Crystal  Space group  Case  Theory  Energy of substitution [eV]
Ga4NPAs2  Pmm2  Sb_N defect, sublattice concentration 1/4  SevenNet-l3i5 (machine-learned potential)  -0.20